{"formula": "InGaZnO4 in the amorphous phase", "case": "Zn atom (bonded to 6 O; 3.89 Å from the defect) at interstitial H (charge -1; as H on metal; nearest metals In at 1.8 Å, In at 2.0 Å, Ga at 2.7 Å, Zn at 2.7 Å and Zn at 3.0 Å)", "xc": "HSE06 on r²SCAN geometries", "remark": "such values missed their lab check; a learned potential made the glass; usually not the lowest form at this charge; includes a lasting rearrangement of the glass; the sign means little, as η is near 1", "⁶⁷Zn NMR quadrupolar coupling parameter C_Q [MHz]": -17.1}